We ran r2SCAN+rVV10 on TlSrPO4 (space group P21/m, #11) and found that its ΔE_hull is 84 meV atom⁻¹, its E_coh per atom is 5.31 eV atom⁻¹, its density is 5.39 g/cm³ and its energy of formation including the spin-orbit interaction is -2.535 eV atom⁻¹. We ran r2SCAN+rVV10 on NiAu2Sb6 (space group P-31m) and found that its reflectance at a wavelength of 450 nm is 68 %, its reflectance at a wavelength of 550 nm is 68 %, its reflectance at a wavelength of 633 nm is 72 % and its reflectance at a wavelength of 650 nm is 72 %.